Calculated properties

According to PET-MAD-S 1.6 (machine-learned potential), In2Al2PSb3 (010) (Cm) (t_film = 10.9 Å) has a surface formation energy of 0.56 J/m2.
According to MACE-MPA-0 (machine-learned potential), Fe5Ga (100) (Cmmm) (t_film = 5.9 Å) has a surface formation energy of 2.17 J/m2.
According to DFT (PBEsol), Sn4SbP2 (10-11) (R-3m) (t_film = 10.5 Å) has a surface formation energy of 0.53 J/m2.
According to SevenNet-l3i5 (machine-learned potential), the (100) surface of Pb4SnTe5 (Immm) (9.1 Å film) has a surface formation energy of 0.22 J/m2.
According to HSE06 hybrid DFT, a (010)-oriented surface of gallium monoxide (GaO) (Immm) (t_film = 4.0 Å) has a surface formation energy of 0.40 J/m2.
According to PET-MAD-S 1.6 (machine-learned potential), InAlAs2 (11-20) (P3m1) (t_film = 8.3 Å) has a surface formation energy of 0.58 J/m2.
According to r2SCAN meta-GGA, Hg2ZnS3 (010) (Cmc21) (t_film = 7.0 Å) has a surface formation energy of 0.27 J/m2.
At the HSE06 hybrid DFT level, FePd3Au (001) (C2/c) (t_film = 6.7 Å) (remark: doubtful: it includes the strain energy of another functional's geometry) shows a surface formation energy of 1.18 J/m2.
At the SG4 level, ZrCoSi (001) (Pnma) (t_film = 7.0 Å) (remark: doubtful: it includes the strain energy of another functional's geometry) shows a surface formation energy of 2.86 J/m2.
According to OFR2, La2AlSi (100) (P21/m) (t_film = 5.8 Å) (remark: doubtful: it includes the strain energy of another functional's geometry) has a surface formation energy of 1.08 J/m2.
According to DFT (PBEsol), the (100) surface of SrScIn (P4/nmm) (7.4 Å film) has a surface formation energy of 0.94 J/m2.
According to r2SCAN+rVV10, Sc3RuAl3Sn2 (10-10) (P-62m) (t_film = 12.0 Å) has a surface formation energy of 1.37 J/m2.